First-principles data

When a Zn atom (bonded to 4 O; 3.28 Å from the defect) at interstitial H (charge -1; as a hydroxyl; nearest metals Zn at 2.2 Å, Zn at 2.4 Å, Zn at 2.5 Å, In at 2.7 Å and In at 2.7 Å) in amorphous In-Zn oxide (In:Zn = 1:2) is calculated with r2SCAN meta-GGA (remark: such values missed their lab check; a learned potential made the glass; metals trap two of the electrons, and in HSE06 such forms are almost never as stable as charge +1; includes a lasting rearrangement of the glass), the ⁶⁷Zn quadrupolar coupling constant C_Q is -13.9 MHz and the EFG tensor asymmetry is 0.75. When a Zn atom (bonded to 4 O at 1.93 to 2.14 Å) in amorphous Ga-Zn oxide (Ga:Zn = 1:2) (defect-free, quenched sample 3) is calculated with LAK on r2SCAN geometries (remark: such values missed their lab check; a learned potential made the glass), the ⁶⁷Zn quadrupolar coupling constant C_Q is 18.6 MHz. When a Zn atom (bonded to 4 O; 3.35 Å from the defect) at an O vacancy holding one H (charge +1; as H on metal; the missing O was bonded to 3 In; nearest metals In at 2.1 Å, In at 2.2 Å, In at 2.6 Å, Ga at 2.7 Å and Ga at 3.2 Å) in amorphous In-Ga-Zn-O (In:Ga:Zn = 2:1:3) is calculated with LAK on r2SCAN geometries (remark: such values missed their lab check; a learned potential made the glass), the ⁶⁷Zn quadrupolar coupling constant C_Q is 23.1 MHz. We ran HSE06 on r2SCAN geometries on a Zn atom (bonded to 3 O and 1 H; to 4 O without the defect; 1.90 Å from the defect) at an O vacancy holding one H (charge +1; as H on metal; the missing O was bonded to 1 Ga and 3 Zn; nearest metals Zn at 1.7 Å, Zn at 2.1 Å, Zn at 2.2 Å, Ga at 3.0 Å and Zn at 3.4 Å) in a-GaZnO (Ga:Zn = 1:5) (remark: such values missed their lab check; a learned potential made the glass) and found that its ⁶⁷Zn quadrupolar coupling constant C_Q is 33.8 MHz. When a Zn atom (bonded to 5 O; 3.14 Å from the defect) at interstitial H (charge -1; as H on metal; nearest metals In at 1.8 Å, Zn at 2.7 Å, In at 2.8 Å, Zn at 2.9 Å and Zn at 2.9 Å) in a-InZnO (In:Zn = 1:5) is calculated with r2SCAN meta-GGA (remark: such values missed their lab check; a learned potential made the glass; usually not the lowest form at this charge; includes a lasting rearrangement of the glass), the ⁶⁷Zn quadrupolar coupling constant C_Q is 14.9 MHz and the EFG tensor asymmetry is 0.46.